Sc2AgZn (space group Cmcm) by r2SCAN meta-GGA -> stiffness matrix element C44 24.4 GPa, stiffness matrix element C55 58.9 GPa, stiffness matrix element C66 52.5 GPa